YIn6GaN8 (P-42m), Hg_{In} (site 3 of 3), substituted fraction x = 1/12 by mBEEF (remark: doubtful: it includes the strain energy of another functional's geometry) => substitutional energy 3.37 eV
Mg2Pb4S3Se3 (P1), Cl_{S} (site 2 of 3), substituted fraction x = 1/6 by HSE06 (remark: doubtful: it includes the strain energy of another functional's geometry) => substitutional energy 0.20 eV
Ta3W3B4 (Cm), Cl_{B} (site 1 of 3), substituted fraction x = 1/12 by PBEsol => substitutional energy 5.23 eV
Ca2MgAu3Al4 (C222), Ge_{Al} (site 3 of 3), substituted fraction x = 1/12 by SevenNet-0 (machine-learned potential) => substitutional energy -0.26 eV
M'-YTaO4 (P2/c), Bi substituting for Ta, 1 in 4 by r²SCAN => substitutional energy 8.24 eV
MgZnGaAl2 (I4mm), Hg_{Al}, substituted fraction x = 1/10 by r²SCAN => substitutional energy 0.46 eV
La5In3O (Fmmm), Pb substituting for In (9-fold site), 1 in 12 by LDA (remark: doubtful: it includes the strain energy of another functional's geometry) => substitutional energy -0.50 eV
BaSiP2O8 (C2/m), Sn_{P}, substituted fraction x = 1/8 by PET-OMat-S (machine-learned potential) => substitutional energy 5.92 eV
UReB4 (Cmmm), Hf_{U}, substituted fraction x = 1/4 by r²SCAN+SOC (remark: doubtful: it includes the strain energy of another functional's geometry) => substitutional energy 0.21 eV
B5N4P (I-4), S substituting for N, 1 in 16 by r²SCAN+D3(BJ)-ATM => substitutional energy 5.03 eV
La3RhPt2In3 (P31m), Pb substituting for In, 1 in 9 by HSE06 => substitutional energy 0.05 eV
In2GaAs2Sb (I-4m2), Cd_{In}, substituted fraction x = 1/10 by MS-PBEl (remark: doubtful: it includes the strain energy of another functional's geometry) => substitutional energy 0.52 eV